crystal  system  functional  remark  number of back bonds broken in the simulation cell
Al(111) surface carrying 4.8 adsorbed fluorine atoms per nm², with no termination before adsorption  cell area 0.83 nm²  r2SCAN+rVV10  a rebuilt layer, which a real surface needn't reach  9